compound & case & theory & remark & result \\
\hline
amorphous phase of In-Ga-Zn-O with 10:1:1 cation stoichiometry & O atom (bonded to 2 In and 1 Ga; 2.79 Å from the defect) at interstitial H (charge -1; as H on metal; nearest metals In at 1.7 Å, In at 2.0 Å, In at 3.1 Å, In at 3.5 Å and Ga at 3.7 Å) & HSE06 on r2SCAN geometries & such values missed their lab check; a learned potential made the glass; usually not the lowest form at this charge & nuclear quadrupole coupling constant C_Q of ¹⁷O 5.51 MHz \\
amorphous In-Zn-O with In:Zn = 1:5 & O atom (bonded to 2 In and 2 Zn; 3.03 Å from the defect) at an O vacancy (charge +2; the missing O was bonded to 4 Zn; nearest metals Zn at 2.2 Å, Zn at 2.2 Å, Zn at 2.3 Å, Zn at 2.6 Å and In at 2.9 Å) & r2SCAN meta-GGA & such values missed their lab check; a learned potential made the glass & nuclear quadrupole coupling constant C_Q of ¹⁷O -1.34 MHz; asymmetry parameter of the nuclear quadrupole interaction 0.82 \\
amorphous phase of In-Ga-Zn-O with 1:1:4 cation stoichiometry & O atom (bonded to 1 In, 2 Ga and 1 Zn; 2.83 Å from the defect) at an O vacancy holding one H (charge -1; as H on metal; the missing O was bonded to 1 In and 2 Zn; nearest metals Zn at 1.6 Å, Zn at 1.8 Å, In at 1.8 Å, Zn at 2.8 Å and In at 2.9 Å) & LAK on r2SCAN geometries & such values missed their lab check; a learned potential made the glass; metals trap two of the electrons, and in HSE06 such forms are almost never as stable as charge +1 & nuclear quadrupole coupling constant C_Q of ¹⁷O 3.03 MHz \\
amorphous phase of In-Ga-Zn-O with 1:3:2 cation stoichiometry & O atom (bonded to 1 In, 1 Ga and 1 Zn; 2.98 Å from the defect) at interstitial H (charge -1; as H on metal; nearest metals Ga at 1.8 Å, Zn at 1.8 Å, Zn at 2.8 Å, In at 2.9 Å and Ga at 3.1 Å) & LAK on r2SCAN geometries & such values missed their lab check; a learned potential made the glass; usually not the lowest form at this charge & nuclear quadrupole coupling constant C_Q of ¹⁷O 4.89 MHz \\
amorphous phase of In-Ga-Zn-O with 5:1:6 cation stoichiometry & O atom (bonded to 2 In and 1 Zn; 3.19 Å from the defect) at two interstitial H from a split H2 (charge 0; as one H on metal and a hydroxyl; the metals nearest to either H are Zn at 1.7 Å, Zn at 1.8 Å, In at 2.7 Å, Zn at 2.7 Å and Zn at 2.7 Å) & LAK on r2SCAN geometries & such values missed their lab check; a learned potential made the glass & nuclear quadrupole coupling constant C_Q of ¹⁷O 4.18 MHz \\
Ga$_{2}$O$_{3}$ in the amorphous phase & O atom (bonded to 3 Ga; 3.11 Å from the defect) at interstitial H (charge -1; as H on metal; nearest metals Ga at 1.5 Å, Ga at 2.4 Å, Ga at 3.1 Å, Ga at 3.2 Å and Ga at 3.3 Å) & HSE06 on r2SCAN geometries & such values missed their lab check; a learned potential made the glass; usually not the lowest form at this charge & nuclear quadrupole coupling constant C_Q of ¹⁷O 5.46 MHz \\
amorphous Ga-Zn-O with Ga:Zn = 5:1 & O atom (bonded to 1 Ga and 2 Zn; 3.96 Å from the defect) at an O vacancy holding one H (charge +1; as H on metal; the missing O was bonded to 3 Ga; nearest metals Ga at 1.7 Å, Ga at 2.7 Å, Ga at 2.8 Å, Ga at 3.1 Å and Ga at 3.4 Å) & HSE06 on r2SCAN geometries & such values missed their lab check; a learned potential made the glass & nuclear quadrupole coupling constant C_Q of ¹⁷O 5.21 MHz \\
amorphous phase of In-Ga-Zn-O with 1:3:6 cation stoichiometry & O atom (bonded to 1 In, 1 Ga and 2 Zn at 1.92 to 2.23 Å), quenched sample no. 5, free of defects & r2SCAN with semicore states & such values missed their lab check; a learned potential made the glass & nuclear quadrupole coupling constant C_Q of ¹⁷O 3.09 MHz \\